trigonal HfTi3Si2C6 in P3m1 was studied in r²SCAN, where its lattice parameter a equals 3.286 Å and its lattice parameter c equals 16.19 Å.
Within GGA-PBEsol, the (010) facet of monoclinic Ag6ZnGa5 in C2/m (t_film = 8.7 Å) is found to have a DOS within ~0.2 eV of E_F of 0.352 states/eV per atom.
The (101) facet of tetragonal MoRh3Zn2 in P4/mmm (t_film = 5.4 Å) was studied in LDA, where its DOS within ~0.2 eV of E_F equals 0.707 states/eV per atom.
The (110) surface of Au8Ag3Ga2 in Cmmm (20.9 Å film) was studied in r²SCAN, where its specific surface energy equals 0.78 J/m².
In the lab, Ba2SiTe4 (monoclinic, P21/m) shows a density of 5.2 g/cm³ (calculated from lattice parameters, X-ray). Ba2SiTe4 in Ama2 was studied in r²SCAN, where its calculated density equals 4.875 g/cc, its nearest-neighbor distance averaged over all atoms equals 2.777 Å, its lattice parameter a equals 11.41 Å, its lattice parameter b equals 11.72 Å, its lattice parameter c equals 8.289 Å and its average nearest-neighbor distance for tellurium atoms equals 2.534 Å.
Within HSE, the As_{Ni} defect in ilmenite-type NiTiO3 (substituted fraction x = 1/8) (remark: not the ground state; doubtful: the run may have ended in a false, metastable or unconverged electronic or spin state) is found to have a calculated widest DOS gap near the Fermi level E_F of 2.950 eV and a calculated E_LUMO − E_HOMO of 0.000 eV.
Within r²SCAN, a vanadium dopant on an indium site in CuAl2-type AgIn2 (substituted fraction x = 1/16) is found to have a substitution energy of 1.10 eV.
The Hg_{Cd} defect in tetragonal MgCdSi2P4 in I-4 (substituted fraction x = 1/4) was studied in r²SCAN, where its substitution energy equals 0.66 eV.
Within LDA, a two-dimensional crystal of rhombohedral Hf2PSe2 in R-3m (layer count 1) (remark: doubtful) is found to have a WF of 5.51 eV.
The Eu_{Y} defect in monoclinic BaYF5 in C2/c (substituted fraction x = 1/4) was studied in HSE, where its calculated E_LUMO − E_HOMO equals 5.378 eV, its net spin magnetization integrated over the cell equals 6 Bohr magnetons and its largest atomic spin magnetic moment equals 5.879 Bohr magnetons.
Within GGA-PBEsol, a neutral Cu vacancy in Ag3Cu in P4/nmm (32-atom cell) is found to have a DOS within ~0.4 eV of E_F of 0.289 states/eV per atom.
Within vdW-DF3-opt2, the (010) surface of GeS2 in Fdd2 (20.7 Å film) is found to have an EA of 4.83 eV.
Within r²SCAN, orthorhombic Sc4Ru3Co in Fmmm is found to have a DOS within ~0.4 eV of E_F of 0.739 states/eV per atom.
Within GGA-PBEsol, the neutral Te_{Se} defect (site 2 of 5) in monoclinic Cd3Zn3Se5Te in Cm (36-atom supercell) is found to have a calculated widest DOS gap near the Fermi level E_F of 0.666 eV and a calculated E_LUMO − E_HOMO of 0.666 eV.
Within GGA-PBEsol, the Ni_{Ca} defect in cubic CaF2 (substituted fraction x = 1/8) (remark: doubtful: the run may have ended in a false, metastable or unconverged electronic or spin state) is found to have a substitution energy of 8.60 eV.
Within GGA-PBEsol, InPd2SbBi in C2/m is found to have a bulk modulus K of 94 GPa.
Within HSE, the neutral Si_{Sn} defect in hexagonal Nb4C2SiSn in P-6m2 (32-atom supercell) is found to have a DOS within ~0.4 eV of E_F of 0.372 states/eV per atom.
The La_{Sr} defect in monoclinic SrTiVO5 in C2/c (substituted fraction x = 1/4) was studied in r²SCAN, where its lattice parameter a equals 6.714 Å, its lattice parameter b equals 9.213 Å, its lattice parameter c equals 7.238 Å, its avg. dopant–NN distance (7 neighbors) equals 2.506 Å and its relative variation of the volume per atom equals 0.006 %.
Within rMGGAC, the (100) surface of YCoRuGe2 in I-4m2 (4.0 Å film) is found to have a DOS within ~0.2 eV of E_F of 0.349 states/eV per atom and a spin polarisation in the vicinity of the Fermi level of -14.91 %.
A neutral C vacancy in V4AuAlC2 in P-6m2 (32-atom cell) was studied in r²SCAN, where its DOS within ~0.4 eV of E_F equals 0.645 states/eV per atom.
Within SevenNet-0 (machine-learned potential), tetragonal Ba2SrMg in P4/mmm is found to have a V/N of 50.6 Å^3/atom.
Within HSE, monoclinic ScIn4GaN6 in Cm is found to have a lattice parameter a of 12.67 Å, a lattice parameter b of 3.467 Å and a lattice parameter c of 8.215 Å.
The (11-20) surface of IrCu3 in R-3m (6.5 Å film) was studied in r²SCAN+SOC, where its DOS within ~0.2 eV of E_F equals 0.689 states/eV per atom.
Within PET-OMAD-S (machine-learned potential), the (100) surface of Ga4AlP4As in I-4m2 (3.9 Å film) is found to have a specific surface energy of 0.71 J/m².